| formula | space group | theory | remark | formation energy from the elements [eV per atom] |
|---|---|---|---|---|
| HfTaTeSSe2 | C2/m | rev-vdW-DF2 | - | -1.0 |
| RuNi2Ga3 | P4/mmm | r²SCAN+rVV10 | - | -0.4 |
| CuIn4AlSe8 | P-42m | PET-MAD-S 1.6 (machine-learned potential) | - | -0.7 |
| In4SiCS2 | I-42m | DFT (LDA) | - | 0.0 |
| ScPtGa | P-62m | SCAN | doubtful: it includes the strain energy of another functional's geometry | -1.3 |
| CaTi2Ir2 | I4/mmm | DFT-r2SCAN | - | -0.8 |
| Sn2ZnO3 | Pmn21 | WC | doubtful: it includes the strain energy of another functional's geometry | -1.2 |
| Eu2ZnCu3Ga4 | Cm | DFT-PBEsol | - | -0.4 |
| ZrSnS2Se2 | Pmn21 | MS-B86bl | doubtful: it includes the strain energy of another functional's geometry | -0.8 |
| V2ZnHg3Ga2 | Fmmm | PET-OMat-S (machine-learned potential) | - | 0.2 |
| Pb2SnSTe2 | P-3m1 | DFT-r2SCAN | - | -0.5 |
| SnGe2SiSe4S4 | P2 | LAK | doubtful: it includes the strain energy of another functional's geometry | -0.4 |